First-principles data

Calculations on AlAs in F-43m (under a constant hydrostatic pressure of 4 GPa, in tension along [100], other stresses relaxed, stress and strain counted from the hydrostatic state) with r2SCAN meta-GGA (remark: past the first instability in r2SCAN) yield a ΔH at tensile strain ε = 27.5% of 483.6 meV per atom, a ΔH at tensile strain ε = 30% of 569.6 meV per atom, a ΔH at tensile strain ε = 32.5% of 656.4 meV per atom and a ΔH at tensile strain ε = 35% of 741.4 meV per atom.